Simulation summary

We ran r2SCAN+rVV10 on a cluster of 2 Ag atoms on TiN(111) where the next N layer is replaced in full by F (unreacted with the surface) (remark: this method missed its lab check; an idealized termination) and found that its energy of the heaped or upright form less the flat-lying form is 0.01 eV.
When Rh5 cluster on freestanding monolayer MoS₂ with one in 16 top S atoms missing (unreacted with the surface) is calculated with r2SCAN+rVV10 (remark: this method missed its lab check), the energy of the heaped or upright form less the flat-lying form is -0.14 eV.
We ran rev-vdW-DF2 on a cluster of 3 tungsten atoms on the (101) face of α-cristobalite SiO₂ bearing 4.9 silicon-bound CH₃ groups per square nanometer (unreacted with the surface) (remark: the same calculation in r2SCAN+rVV10 missed its lab check; rests on an intact structure that is metastable against reacting with the surface; the flat form isn't level) and found that its energy of the heaped or upright form less the flat-lying form is -0.41 eV.
When a 3-atom In cluster on bare α-Al2O3(0001) (unreacted with the surface) is calculated with rev-vdW-DF2 (remark: the same calculation in r2SCAN+rVV10 missed its lab check; the heaped form may be barely stable, or a saddle; the flat form isn't level), the energy of the heaped or upright form less the flat-lying form is 0.82 eV.
When the clean distorted cubic TaN(100) surface with an adsorbed Mo_5 cluster (unreacted with the surface) is calculated with RPBE (remark: the same calculation in r2SCAN+rVV10 missed its lab check; rests on an intact structure that is metastable against reacting with the surface; a soft, vacancy-free slab, unlike the real crystal), the energy of the heaped or upright form less the flat-lying form is -0.39 eV.
When a 6-atom Sn cluster on bare Si(100), with buckled dimers (p(2×2)) (unreacted with the surface) is calculated with HSE06+D3(BJ)//r2SCAN+rVV10 (remark: the same calculation in r2SCAN+rVV10 missed its lab check; a larger cell may hold a lower, longer shape; the flat form isn't level), the energy of the heaped or upright form less the flat-lying form is 0.52 eV.